Computed values

| Crystal | Symmetry | Theory | Remark | Magnetic moment [μB per atom] |
|---|---|---|---|---|
| CoPO4 | I-4 | r²SCAN | - | 0.00 |
| InIrS | Pmn2_1 | r²SCAN | - | 0.00 |
| TlMnF4 | C2/c | r2SCAN+rVV10 | the magnetic order is undecided | 0.67 |
| YNi3Al2 | P6/mmm | r²SCAN | - | 0.00 |
| AlNbN2 | P6_3mc | r²SCAN | - | 0.00 |
| BaPt3ZnSi4 | Cmcm | GGA-PBEsol | - | 0.00 |
| K2OsO2Br4 | I4/mmm | GGA-PBE | - | 0.00 |
| PBr6Cl11 | R3 | r2SCAN+D3 | - | 0.00 |
| TiVPdSb3 | R3c | r²SCAN | - | 0.39 |
| GdU2O6 | Imm2 | r2SCAN+U | - | 0.00 |
| TiVC2 | P6_3/mmc | r²SCAN | - | 0.15 |
| Th3NbSn4Ge | Cmcm | r²SCAN | - | 0.00 |
| B20 rhodium silicide | - | GGA-PBE | - | 0.00 |
| TmAgTe2 | P-3m1 | r2SCAN+rVV10 | 4f moments left out | 0.00 |
| CoCrO3 | R-3 | r2SCAN+U | - | 0.00 |
| Rh6Hg2B | P-3m1 | r²SCAN | - | 0.00 |
| TaV3O6 | R3 | r2SCAN+U | - | 0.20 |
| ScMgNiAl | Cmc2_1 | r²SCAN | - | 0.00 |
| TlLaOS2 | P4/nmm | r2SCANh | - | 0.00 |
| Cs2NaMoF6 | P-6m2 | r²SCAN | - | 0.00 |
| SrMgHgSn | F-43m | r²SCAN | - | 0.00 |
| KSnSbI6 | P312 | r2SCAN+rVV10 | - | 0.00 |
| LiSiON | Cc | HSE | - | 0.00 |
| Lu3O4F | R-3m | HSE | - | 0.00 |